LAK on r2SCAN geometries predicts that an O atom (neighbours Ga at 1.84 Å (which has 4 O), Ga at 1.92 Å (4 O), Zn at 2.02 Å (4 O); 2.56 Å from the defect) at interstitial H (charge 0; as H on metal; nearest metals Zn at 1.7 Å, Ga at 2.5 Å, Ga at 2.8 Å, Ga at 2.9 Å and In at 2.9 Å) in amorphous phase of In-Ga-Zn-O with 1:2:1 cation stoichiometry (remark: a learned potential made the glass; this form is never the stable one in HSE06) has a l = 0 component of the spin population in the atom's PAW augmentation sphere of 0.003 electrons and a n$_p$↑ − n$_p$↓ within the atomic PAW sphere of 0.054 electrons. DFT (r2SCAN) gives an O atom (neighbours Zn at 1.91 Å (which has 5 O), Zn at 1.94 Å (4 O), In at 2.15 Å (4 O); 2.87 Å from the defect) at an O vacancy (charge +1; the missing O was bonded to 3 In; nearest metals In at 1.5 Å, In at 1.9 Å, In at 3.4 Å, Zn at 3.5 Å and In at 3.5 Å) in amorphous ternary oxide containing indium and zinc in a mole ratio of 2 to 1 (remark: a learned potential made the glass; it may ionize in a larger cell; this form is never the stable one in HSE06) a l = 0 component of the spin population in the atom's PAW augmentation sphere of 0.005 electrons and a n$_p$↑ − n$_p$↓ within the atomic PAW sphere of 0.055 electrons. DFT (r2SCAN) gives a Zn atom (neighbours O at 1.86, 1.95, 1.99 and 2.15 Å; nearest metal In at 2.77 Å; 4.16 Å from the defect) at an O vacancy holding one H (charge 0; as H on metal; the missing O was bonded to 2 In and 1 Ga; nearest metals Ga at 1.7 Å, In at 1.9 Å, Ga at 3.3 Å, In at 3.4 Å and Zn at 3.7 Å) in underdense amorphous InGaZnO$_4$ of density 4.75 g/cm³ (remark: a learned potential made the glass; this form is never the stable one in HSE06) a l = 0 component of the spin population in the atom's PAW augmentation sphere of 0.001 electrons, a n$_p$↑ − n$_p$↓ within the atomic PAW sphere of 0.000 electrons and a d component of the site-projected spin magnetisation (PAW sphere) of 0.000 electrons. DFT (r2SCAN) gives an In atom (neighbours O at 2.05, 2.11, 2.24 and 2.26 Å; nearest metal Ga at 2.93 Å; 1.87 Å from the defect) with the most spin in its sphere at an O vacancy (charge +1; the missing O was bonded to 3 In and 1 Ga; nearest metals In at 1.9 Å, In at 2.1 Å, Ga at 2.4 Å, In at 2.6 Å and In at 3.8 Å) in amorphous ternary oxide containing indium and gallium in a mole ratio of 1 to 1 (remark: a learned potential made the glass; this form is never the stable one in HSE06) a l = 0 component of the spin population in the atom's PAW augmentation sphere of 0.102 electrons, a n$_p$↑ − n$_p$↓ within the atomic PAW sphere of 0.089 electrons and a d component of the site-projected spin magnetisation (PAW sphere) of 0.003 electrons. DFT (r2SCAN) gives an O atom (neighbours Ga at 1.85 Å (which has 4 O), Ga at 1.86 Å (3 O), Zn at 2.00 Å (5 O); 3.38 Å from the defect) at an O vacancy (charge +1; the missing O was bonded to 2 Ga and 2 Zn; nearest metals Zn at 1.9 Å, Ga at 2.0 Å, Ga at 2.5 Å, Zn at 2.6 Å and Zn at 3.1 Å) in amorphous ternary oxide containing gallium and zinc in a mole ratio of 1 to 1 (remark: a learned potential made the glass; this form is never the stable one in HSE06) a l = 0 component of the spin population in the atom's PAW augmentation sphere of 0.003 electrons and a n$_p$↑ − n$_p$↓ within the atomic PAW sphere of 0.050 electrons. HSE06 on r2SCAN geometries predicts that a Ga atom (neighbours O at 1.86, 1.89 and 1.93 Å; nearest metal Zn at 2.80 Å; 1.69 Å from the defect) with the most spin in its sphere at an O vacancy (charge +1; the missing O was bonded to 3 Ga; nearest metals Ga at 1.7 Å, Ga at 2.4 Å, Zn at 3.3 Å, Zn at 3.4 Å and Ga at 3.5 Å) in amorphous ternary oxide containing gallium and zinc in a mole ratio of 2 to 1 (remark: a learned potential made the glass; this form is never the stable one in HSE06) has a l = 0 component of the spin population in the atom's PAW augmentation sphere of 0.170 electrons, a n$_p$↑ − n$_p$↓ within the atomic PAW sphere of 0.120 electrons and a d component of the site-projected spin magnetisation (PAW sphere) of 0.006 electrons. HSE06 on r2SCAN geometries gives an O atom (neighbours Zn at 1.90 Å (which has 3 O), Zn at 1.96 Å (4 O), Zn at 2.07 Å (4 O), In at 2.23 Å (6 O); 2.18 Å from the defect) at an O vacancy (charge +1; the missing O was bonded to 1 In and 3 Zn; nearest metals Zn at 1.9 Å, Zn at 2.0 Å, Zn at 2.1 Å, In at 2.2 Å and Zn at 3.1 Å) in amorphous In-Zn oxide (In:Zn = 1:3) (remark: a learned potential made the glass; it may ionize in a larger cell; this form is never the stable one in HSE06) a l = 0 component of the spin population in the atom's PAW augmentation sphere of 0.005 electrons and a n$_p$↑ − n$_p$↓ within the atomic PAW sphere of 0.049 electrons. LAK on r2SCAN geometries predicts that an H atom (neighbours Zn at 1.70 Å (which has 3 O), Zn at 1.71 Å (3 O); nearest O at 2.73 and 2.79 Å) at an O vacancy holding one H (charge 0; as H on metal; the missing O was bonded to 4 Zn; nearest metals Zn at 2.0 Å, Zn at 2.0 Å, Zn at 2.0 Å, Zn at 2.2 Å and Zn at 3.2 Å) in amorphous phase of In-Ga-Zn-O with 1:3:6 cation stoichiometry (remark: a learned potential made the glass; it may ionize in a larger cell; this form is never the stable one in HSE06) has a l = 0 component of the spin population in the atom's PAW augmentation sphere of 0.027 electrons. DFT (r2SCAN) gives an In atom (neighbours O at 2.10, 2.10, 2.11, 2.14 and 2.16 Å; nearest metal Zn at 2.94 Å; 4.99 Å from the defect) at an O vacancy (charge +1; the missing O was bonded to 2 In and 2 Zn; nearest metals In at 2.0 Å, Zn at 2.1 Å, In at 2.5 Å, Zn at 2.6 Å and Zn at 3.4 Å) in amorphous ternary oxide containing indium and zinc in a mole ratio of 1 to 5 (remark: a learned potential made the glass; it may ionize in a larger cell; this form is never the stable one in HSE06) a l = 0 component of the spin population in the atom's PAW augmentation sphere of 0.005 electrons, a n$_p$↑ − n$_p$↓ within the atomic PAW sphere of 0.003 electrons and a d component of the site-projected spin magnetisation (PAW sphere) of 0.001 electrons. DFT (r2SCAN) gives an In atom (neighbours O at 2.04, 2.06 and 2.07 Å; nearest metal Zn at 3.09 Å; 1.73 Å from the defect) with the most spin in its sphere at an O vacancy (charge +1; the missing O was bonded to 1 In and 2 Zn; nearest metals In at 1.7 Å, Zn at 2.1 Å, Zn at 2.7 Å, In at 3.6 Å and In at 3.6 Å) in amorphous ternary oxide containing indium and zinc in a mole ratio of 5 to 1 (remark: a learned potential made the glass; this form is never the stable one in HSE06) a l = 0 component of the spin population in the atom's PAW augmentation sphere of 0.111 electrons, a n$_p$↑ − n$_p$↓ within the atomic PAW sphere of 0.104 electrons and a d component of the site-projected spin magnetisation (PAW sphere) of -0.001 electrons. DFT (r2SCAN) predicts that a Zn atom (neighbours O at 1.87, 1.87, 1.99 and 2.38 Å; nearest metal Zn at 2.75 Å; 4.68 Å from the defect) at an O vacancy (charge +1; the missing O was bonded to 1 Ga and 2 Zn; nearest metals Ga at 1.9 Å, Zn at 2.2 Å, Zn at 2.3 Å, Zn at 3.3 Å and Zn at 3.4 Å) in amorphous ternary oxide containing gallium and zinc in a mole ratio of 1 to 2 (remark: a learned potential made the glass; this form is never the stable one in HSE06) has a l = 0 component of the spin population in the atom's PAW augmentation sphere of 0.007 electrons, a n$_p$↑ − n$_p$↓ within the atomic PAW sphere of 0.004 electrons and a d component of the site-projected spin magnetisation (PAW sphere) of 0.001 electrons. LAK on r2SCAN geometries gives an In atom (neighbours O at 2.08, 2.12, 2.13, 2.15 and 2.17 Å; nearest metal Zn at 3.02 Å; 4.37 Å from the defect) at an O vacancy holding one H (charge 0; as H on metal; the missing O was bonded to 2 In and 2 Zn; nearest metals In at 1.8 Å, In at 2.0 Å, In at 2.5 Å, Zn at 2.5 Å and Zn at 2.8 Å) in amorphous phase of In-Ga-Zn-O with 5:1:6 cation stoichiometry (remark: a learned potential made the glass; it may ionize in a larger cell; this form is never the stable one in HSE06) a l = 0 component of the spin population in the atom's PAW augmentation sphere of 0.002 electrons, a n$_p$↑ − n$_p$↓ within the atomic PAW sphere of 0.002 electrons and a d component of the site-projected spin magnetisation (PAW sphere) of 0.001 electrons. LAK on r2SCAN geometries predicts that an O atom (neighbours Ga at 1.91 Å (which has 4 O), Ga at 2.16 Å (5 O), In at 2.21 Å (5 O), In at 2.23 Å (6 O); 3.27 Å from the defect) at an O vacancy (charge +1; the missing O was bonded to 1 In, 2 Ga and 1 Zn; nearest metals In at 2.1 Å, Ga at 2.4 Å, Zn at 2.6 Å, Ga at 2.8 Å and Zn at 3.2 Å) in amorphous phase of In-Ga-Zn-O with 1:4:1 cation stoichiometry (remark: a learned potential made the glass; this form is never the stable one in HSE06) has a l = 0 component of the spin population in the atom's PAW augmentation sphere of 0.010 electrons and a n$_p$↑ − n$_p$↓ within the atomic PAW sphere of 0.099 electrons. HSE06 on r2SCAN geometries predicts that a Ga atom (neighbours O at 1.82, 1.86, 1.86 and 1.86 Å; nearest metal In at 3.04 Å; 4.83 Å from the defect) at an O vacancy (charge +1; the missing O was bonded to 1 In, 2 Ga and 1 Zn; nearest metals Ga at 1.8 Å, Ga at 2.3 Å, In at 2.3 Å, Zn at 2.8 Å and Ga at 3.4 Å) in amorphous In-Ga-Zn oxide (In:Ga:Zn = 2:3:1) (remark: a learned potential made the glass; this form is never the stable one in HSE06) has a l = 0 component of the spin population in the atom's PAW augmentation sphere of 0.002 electrons, a n$_p$↑ − n$_p$↓ within the atomic PAW sphere of 0.003 electrons and a d component of the site-projected spin magnetisation (PAW sphere) of 0.001 electrons. HSE06 on r2SCAN geometries predicts that a Ga atom (neighbours O at 1.88, 1.88, 1.92, 1.93 and 2.14 Å; nearest metal Ga at 2.85 Å; 4.86 Å from the defect) at an O vacancy (charge +1; the missing O was bonded to 3 Ga; nearest metals Ga at 1.6 Å, Ga at 2.3 Å, Ga at 2.5 Å, Ga at 2.9 Å and Ga at 3.3 Å) in amorphous Ga-Zn oxide (Ga:Zn = 5:1) (remark: a learned potential made the glass; it may ionize in a larger cell; this form is never the stable one in HSE06) has a l = 0 component of the spin population in the atom's PAW augmentation sphere of 0.003 electrons, a n$_p$↑ − n$_p$↓ within the atomic PAW sphere of 0.001 electrons and a d component of the site-projected spin magnetisation (PAW sphere) of 0.001 electrons. HSE06 on r2SCAN geometries gives a Ga atom (neighbours O at 1.87, 1.88 and 1.88 Å; nearest metal Ga at 3.12 Å; 1.55 Å from the defect) with the most spin in its sphere at an O vacancy (charge +1; the missing O was bonded to 3 Ga; nearest metals Ga at 1.5 Å, Ga at 2.4 Å, Ga at 2.7 Å, Ga at 2.8 Å and Ga at 3.1 Å) in amorphous In-Ga oxide (In:Ga = 1:5) (remark: a learned potential made the glass; it may ionize in a larger cell; this form is never the stable one in HSE06) a l = 0 component of the spin population in the atom's PAW augmentation sphere of 0.185 electrons, a n$_p$↑ − n$_p$↓ within the atomic PAW sphere of 0.104 electrons and a d component of the site-projected spin magnetisation (PAW sphere) of 0.003 electrons. DFT (r2SCAN) predicts that an In atom (neighbours O at 2.13, 2.14, 2.19, 2.19, 2.27 and 2.37 Å; nearest metal Zn at 2.87 Å; 4.28 Å from the defect) at an O vacancy (charge +1; the missing O was bonded to 1 In and 2 Zn; nearest metals Zn at 1.8 Å, In at 2.0 Å, Zn at 2.3 Å, Zn at 3.4 Å and Zn at 3.5 Å) in amorphous ternary oxide containing indium and zinc in a mole ratio of 1 to 1 (remark: a learned potential made the glass; this form is never the stable one in HSE06) has a l = 0 component of the spin population in the atom's PAW augmentation sphere of -0.001 electrons, a n$_p$↑ − n$_p$↓ within the atomic PAW sphere of -0.002 electrons and a d component of the site-projected spin magnetisation (PAW sphere) of 0.000 electrons. DFT (r2SCAN) predicts that an In atom (neighbours O at 2.08, 2.11, 2.12, 2.16 and 2.18 Å; nearest metal In at 3.09 Å; 2.73 Å from the defect) at interstitial H (charge 0; as H on metal; nearest metals Zn at 1.7 Å, In at 2.7 Å, In at 2.7 Å, In at 2.8 Å and In at 3.0 Å) in amorphous In-Ga-Zn oxide (In:Ga:Zn = 4:1:1) (remark: a learned potential made the glass; this form is never the stable one in HSE06) has a l = 0 component of the spin population in the atom's PAW augmentation sphere of -0.002 electrons, a n$_p$↑ − n$_p$↓ within the atomic PAW sphere of -0.002 electrons and a d component of the site-projected spin magnetisation (PAW sphere) of 0.000 electrons. HSE06 on r2SCAN geometries predicts that a Ga atom (neighbours O at 1.82, 1.83 and 1.90 Å; H at 1.63 Å; nearest metal In at 3.04 Å; 1.63 Å from the defect) at an O vacancy holding one H (charge 0; as H on metal; the missing O was bonded to 2 In and 1 Ga; nearest metals In at 1.7 Å, In at 2.0 Å, Ga at 2.2 Å, Zn at 3.4 Å and Zn at 3.5 Å) in amorphous phase of In-Ga-Zn-O with 1:3:2 cation stoichiometry (remark: a learned potential made the glass; this form is never the stable one in HSE06) has a l = 0 component of the spin population in the atom's PAW augmentation sphere of 0.009 electrons, a n$_p$↑ − n$_p$↓ within the atomic PAW sphere of 0.020 electrons and a d component of the site-projected spin magnetisation (PAW sphere) of 0.006 electrons. HSE06 on r2SCAN geometries predicts that an O atom (neighbours Ga at 1.89 Å (which has 4 O), Ga at 1.89 Å (4 O), Ga at 1.90 Å (3 O); 2.52 Å from the defect) at an O vacancy holding one H (charge 0; as H on metal; the missing O was bonded to 3 Ga; nearest metals Ga at 1.7 Å, Ga at 1.9 Å, Ga at 2.5 Å, Ga at 3.3 Å and Ga at 3.3 Å) in glassy Ga$_2$O$_3$ (remark: a learned potential made the glass; this form is never the stable one in HSE06) has a l = 0 component of the spin population in the atom's PAW augmentation sphere of 0.007 electrons and a n$_p$↑ − n$_p$↓ within the atomic PAW sphere of 0.043 electrons.